We ran r2SCAN on MgRh3H (Pm-3m, No. 221) and found that its bulk elastic modulus is 195 GPa.

We ran r2SCAN on Pt2CuBe (P4/mmm, No. 123) and found that its majority-minus-minority spin polarisation of the current is 0.00 %, its minimum plasma frequency over all directions is 6.87 eV, its max. eigenvalue of the ωp tensor is 6.90 eV, its resistivity–mean free path product is 9.3 10⁻¹⁶ Ω m², its (ρλ)_min (best transport axis) is 9.0 10⁻¹⁶ Ω m² and its worst-axis ρλ product is 9.5 10⁻¹⁶ Ω m².

When AlPO4 (I-4, No. 82) is calculated with DD-r2SCANH, the DD-r2SCANH minimum direct gap minus fundamental gap is 0.00 eV.

We ran r2SCAN+rVV10 on the (10-4) surface of Sr4Cu2O7 (P21/c) and found that its surface energy per unit area is 1.08 J/m^2.